DFT results

Q: What does GGA-PBEsol give for cobalt aluminum silicide (CoAlSi) [P4/nmm, #129]?
A: The average volume per atom is 13.0 A^3/atom.

Task: estimate the SevenNet-0 (machine-learned potential) result for BaLaLuO2 [Pmmn] (2 + 2 superlattice).
Answer: average volume per atom 28.1 A^3/atom

Task: estimate the MACE-MPA-0 (machine-learned potential) result for Ag2CuNiIn4 intermetallic [P-6m2, #187] (1 + 1 superlattice).
Answer: compression modulus 63 GPa

Task: estimate the N12 result for palladium nickel silicide (PdNiSi) [P4/nmm, #129].
Answer: average volume per atom 12.5 A^3/atom

Q: What does HSE give for Mg2ZnAs2 [P3m1]?
A: The theoretical E_gap is 1.05 eV.

Q: What does HSE06@PBE give for an ultrathin sheet of ordered AgBr0.5I0.5 (two layers, turned 180°, I over Br) (remark: doubtful)?
A: The ionization potential is 6.76 eV.

Q: What does r²SCAN give for GeHgS [Pmmn, #59] (remark: doubtful: it relaxed to a cell whose proportions differ from the given one's by over 8%)?
A: The E_form is -0.12 eV/atom.

Q: What does GGA-PBEsol give for MnFeB [P4/nbm] (2 + 2 superlattice)?
A: The average volume per atom is 8.5 A^3/atom.